Within r2SCAN+rVV10, Na2BiInTe4 (P2/m, #10) is found to have an electron density-of-states effective mass of 0.30 m_e, an effective density of states for electrons at T = 300 K of 4.2e+18 per cm³, a gap to the next-higher conduction band of 1.97 eV, an effective mass (holes) of 0.64 m_e, a density-of-states mass md* for holes of 1.6 m_e and a valence band effective density of states Nv at 300 K of 4.8e+19 per cm³.

Within r2SCAN meta-GGA, Na3Pa2NbN6 (C2/m) is found to have an electron density-of-states effective mass of 1.5 m_e, an effective density of states for electrons at T = 300 K of 4.7e+19 per cm³, a gap to the next-higher conduction band of 0.68 eV, an effective mass (holes) of 1.5 m_e, a density-of-states mass md* for holes of 3.7 m_e and a valence band effective density of states Nv at 300 K of 1.8e+20 per cm³.